First-principles data

We ran r2SCAN with HSE06 band edges on 3C-SiC(110) covered by Cr3Ga (remark: this method failed its lab check) and found that its electron Schottky barrier is 0.53 eV and its hole Schottky barrier is 1.69 eV.
We ran r2SCAN+rVV10 on bixbyite Lu2O3(110)/tetragonal AlInP2(112) [zincblende (110)] and found that its ideal work of separation is 0.96 J/m^2, its minimum distance across the interface d_min is 1.78 Å and its interface dipole is -1.69 eV.
We ran r2SCAN+rVV10 on cubic BaNbO3(111)/rhombohedral YOF(0001) and found that its minimum distance across the interface d_min is 2.18 Å and its interface dipole is 1.56 eV.
We ran r2SCAN+rVV10 on cubic Fe(110)/rhombohedral KDyS2(10-14) and found that its minimum distance across the interface d_min is 2.37 Å and its interface dipole is 2.16 eV.
When Ga2AsP(001) covered by Tl is calculated with r2SCAN with HSE06 band edges (remark: this method failed a lab check: a barrier's change between two contacts on one III–V crystal; this method failed a lab check: a barrier's change between two nitrides or other such compounds on Si or Ge), the electron Schottky barrier is 1.27 eV and the hole Schottky barrier is 0.54 eV.
When 4H-SiC with a Hf0.6Ta0.4O2.2 overlayer is calculated with r2SCAN with hybrid band edges (remark: a learned potential made the glass; this method failed a lab check: barrier for electrons), the conduction-band offset ΔE_c (Hf0.6Ta0.4O2.2 relative to 4H-SiC) is 0.605 eV.
When Fm-3m Fe3Si(110) on Cmcm CaAg(001) is calculated with r2SCAN+rVV10, the ideal work of separation is 2.29 J/m^2, the minimum distance across the interface d_min is 2.71 Å and the V_CPD is 1.62 eV.
When 3C-Ag(111)/hexagonal Cr2AlC(0001) is calculated with r2SCAN+rVV10, the ideal work of separation is 3.45 J/m^2, the minimum distance across the interface d_min is 2.82 Å and the V_CPD is -0.15 eV.
When orthorhombic LaAsTe(100)/monoclinic As2Te3(100) is calculated with r2SCAN+rVV10, the ideal work of separation is 0.95 J/m^2, the minimum distance across the interface d_min is 3.11 Å and the interface dipole is -2.09 eV.
We ran r²SCAN on GaN with a Ta0.8Si0.2O2.4 overlayer (remark: a learned potential made the glass) and found that its gate dielectric density is 5.879 g/cm^3 and its optical dielectric constant of the insulator is 3.492.
We ran dielectric-dependent PBE0 on 4H-SiC with a Ge0.6Ba0.4O1.6 overlayer (remark: a learned potential made the glass) and found that its calculated E_g of the dielectric is 6.058 eV.
We ran r²SCAN on a largely disordered Tl3Tc gate electrode on HfO2, with 2 interfacial O atoms per nm² (remark: a learned potential made the glass) and found that its metal work function after separation from the dielectric is 4.033 eV and its ideal work of separation with unrelaxed surfaces is 1.364 J/m^2.
We ran r2SCAN+rVV10 on rhombohedral CdCN2(01-12)/tetragonal Sr3Ti2O7(001) and found that its ideal work of separation is 0.70 J/m^2, its minimum distance across the interface d_min is 2.29 Å and its interface dipole is 1.32 eV.
We ran r2SCAN+rVV10 with HSE06 band edges on zircon-type CaCrO4(100)/cubic Ge(111) and found that its valence band step from Ge to CaCrO4 is -3.39 eV and its conduction band step from Ge to CaCrO4 is -0.51 eV.
We ran r2SCAN+rVV10 on R-3m Sb(01-15) on R-3c GaF3(0001) (remark: this method failed a lab check: work of separation) and found that its ideal work of separation is 0.33 J/m^2.
When 6H-SiC(0001) covered by WSi2 is calculated with r2SCAN with HSE06 band edges (remark: this method failed its lab check), the electron Schottky barrier is 1.65 eV and the hole Schottky barrier is 1.26 eV.
We ran r2SCAN+rVV10 on Pt(001)/SnO2(100) (rutile type) and found that its interlayer distance at the interface is 1.45 Å.
We ran r²SCAN on a Pt3Ba gate electrode on HfO2 (remark: a learned potential made the glass; this method failed a lab check: effective work function on HfO₂) and found that its EWF is 4.070 eV.
When t-ZrO2(101)/orthorhombic AgCu2PS4(010) is calculated with r2SCAN+rVV10, the ideal work of separation is 0.62 J/m^2, the minimum distance across the interface d_min is 2.03 Å and the interface dipole is -0.26 eV.
We ran r2SCAN+rVV10 on cubic BP(111)B/orthorhombic InGaN2(010) [wurtzite (10-10)] and found that its ideal work of separation is 2.86 J/m^2, its minimum distance across the interface d_min is 1.36 Å and its interface dipole is 0.69 eV.
When Fm-3m ZrO2(110), distorted by relaxation, on P63/mmc Ti(0001) is calculated with r2SCAN+rVV10 (remark: this method missed its lab check), the out-of-plane optical permittivity ε_∞,⊥ of the film is 5.02.
When Pd(001) on Pd-ended PdCoO2(0001) (delafossite structure) is calculated with r2SCAN+rVV10, the ideal work of separation is 3.98 J/m^2, the adhesion energy W_ad (capped at twice the metal's surface energy) is 3.98 J/m^2, the angle of contact is 26 ° and the interlayer distance at the interface is 2.21 Å.
We ran r2SCAN with HSE06 band edges on ZnTe(110) covered by Y3Ge5 (remark: this method failed a lab check: a barrier's change between two contacts on one III–V crystal; this method failed a lab check: a barrier's change between two nitrides or other such compounds on Si or Ge) and found that its electron Schottky barrier is 0.75 eV and its hole Schottky barrier is 1.21 eV.
We ran HSE06 with spin–orbit coupling on the junction between InAs1−xPx (x = 0.5625) and In0.8125Ga0.1875As0.3125P0.6875 on a (001) InAs0.1875P0.8125 substrate and found that its conduction band step from InAs0.4375P0.5625 to In0.8125Ga0.1875As0.3125P0.6875 is 0.089 eV, its valence band step from In0.8125Ga0.1875As0.3125P0.6875 to InAs0.4375P0.5625 is 0.059 eV, its calculated bandgap of InAs0.4375P0.5625 is 0.888 eV and its calculated bandgap of In0.8125Ga0.1875As0.3125P0.6875 is 1.036 eV.